compound  symmetry  case  method  remark  result
CoV  Pm-3m  +0.5% uniaxial strain along [110]  MEAM (force field)  -  V/N 11 Å3/atom
KAgC2  P42/mmc  -  GGA-PBEsol  doubtful: two programs disagree under PBEsol  hole eff. mass (directional harmonic avg.) 1.826 m0